Task: estimate the RPBE on r2SCAN geometries result for Ir in solid solution in molybdenum mononitride in Pnma, No. 62 (chemical-potential range limited by precipitation of the pure elements or by vacancies forming spontaneously, without other compounds as competing phases) (remark: not checked against measurements; the perfect host can distort, which makes this less sure; this route is in doubt).
Answer: equilibrium activation energy of diffusion as an interstitial, from its most stable site (Mo-rich) 6.59 eV and equilibrium activation energy of diffusion as an interstitial, from its most stable site (N-rich) 7.03 eV

Q: What does r2SCAN give for dissolved Cu in RhSi in Pnma (rich limits set by the pure elements or spontaneous vacancies, ignoring other compounds) (remark: not checked against measurements)?
A: The equilibrium activation energy of diffusion as an interstitial, from its most stable site (Rh-rich) is 2.17 eV and the equilibrium activation energy of diffusion as an interstitial, from its most stable site (Si-rich) is 3.01 eV.

Task: estimate the PBEsol on r2SCAN geometries result for Fe in solid solution in zirconium carbide in Fm-3m, No. 225 (chemical-potential range limited by precipitation of the pure elements or by vacancies forming spontaneously, without other compounds as competing phases) (remark: not checked against measurements).
Answer: equilibrium activation energy of diffusion as an interstitial, from its most stable site (Zr-rich) 2.09 eV and equilibrium activation energy of diffusion as an interstitial, from its most stable site (C-rich) 3.06 eV

Task: estimate the optB86b-vdW on r2SCAN geometries result for Cu in solid solution in trinickel silicide in Pm-3m, No. 221 (chemical-potential range limited by precipitation of the pure elements or by vacancies forming spontaneously, without other compounds as competing phases) (remark: not checked against measurements).
Answer: equilibrium activation energy of diffusion as an interstitial, from its most stable site (Ni-rich) 3.63 eV and equilibrium activation energy of diffusion as an interstitial, from its most stable site (Si-rich) 4.22 eV

Q: What does PBEsol on r2SCAN geometries give for Ir in solid solution in titanium disilicide in Cmcm, No. 63 (chemical-potential range limited by precipitation of the pure elements or by vacancies forming spontaneously, without other compounds as competing phases) (remark: not checked against measurements)?
A: The equilibrium activation energy of diffusion as an interstitial, from its most stable site (Ti-rich) is 5.50 eV and the equilibrium activation energy of diffusion as an interstitial, from its most stable site (Si-rich) is 4.50 eV.

Task: estimate the RPBE on r2SCAN geometries result for dissolved In in ZrN in Fm-3m (rich limits set by the pure elements or spontaneous vacancies, ignoring other compounds) (remark: not checked against measurements).
Answer: equilibrium activation energy of diffusion as an interstitial, from its most stable site (Zr-rich) 9.76 eV and equilibrium activation energy of diffusion as an interstitial, from its most stable site (N-rich) 11.73 eV